DFT results

Calculations on trigonal S5 Se3 Ti1 W3 (#156) with optB88-vdW yield a near-Fermi-level density of states (DOS, window half-width ≈ 0.4 eV) of 0.188 states/eV per atom.

With GGA-PBE, we obtain for YZr2Ni3Al3 (Imm2) (+1.2% biaxial strain in the (001) plane) a near-Fermi-level density of states (DOS, window half-width ≈ 0.4 eV) of 0.615 states/eV per atom and a half-trace of the in-plane stress tensor (compression negative) of 2.289 GPa.

Calculations on monoclinic Ag3 Al1 Ga2 S3 Se3 (#8) with rVV10 yield a near-Fermi-level density of states (DOS, window half-width ≈ 0.4 eV) of 0.483 states/eV per atom.

Calculations on fcc Ni (spin polarisation off) with GGA-PBE (remark: doubtful: the average over energy may be far from the value at the Fermi level itself, and can even change the other way) yield a near-Fermi-level density of states (DOS, window half-width ≈ 0.4 eV) of 2.176 states/eV per atom.

Calculations on rhombohedral Co1 Cu5 Sn6 (#148) (-1.5% biaxial strain parallel to (0001)) with AM05 yield a near-Fermi-level density of states (DOS, window half-width ≈ 0.4 eV) of 0.430 states/eV per atom.

Calculations on cubic Te2 W1 (#205) with WC yield a near-Fermi-level density of states (DOS, window half-width ≈ 0.4 eV) of 1.347 states/eV per atom.

Calculations on tetragonal Al8 Mn4 Sc1 (#139) with revPBE yield a near-Fermi-level density of states (DOS, window half-width ≈ 0.4 eV) of 0.705 states/eV per atom.

Calculations on orthorhombic Hf2 Nb1 O8 Zr1 (#25) (-1.5% biaxial strain parallel to (001)) with revTPSS (remark: doubtful) yield a near-Fermi-level density of states (DOS, window half-width ≈ 0.4 eV) of 0.261 states/eV per atom.

With PW91, we obtain for monoclinic Ni3 Pt1 (#12) (spin polarisation off) (remark: doubtful) a near-Fermi-level density of states (DOS, window half-width ≈ 0.4 eV) of 2.009 states/eV per atom.

With GGA-PBE, we obtain for cubic Fe1 Ga4 (#229) (remark: doubtful) a near-Fermi-level density of states (DOS, window half-width ≈ 0.4 eV) of 0.782 states/eV per atom and a largest normal-mode wavenumber at the simulation cell's Brillouin-zone center of 319.5 cm^-1.

Calculations on orthorhombic Mo1 Si8 Ti3 (#38) with GGA-PBE yield a near-Fermi-level density of states (DOS, window half-width ≈ 0.4 eV) of 0.420 states/eV per atom.

With GGA-PBEsol, we obtain for orthorhombic Al1 In3 Pt2 (#65) (-3% biaxial strain parallel to (001)) a near-Fermi-level density of states (DOS, window half-width ≈ 0.4 eV) of 0.369 states/eV per atom and a half-trace of the in-plane stress tensor (compression negative) of -5.307 GPa.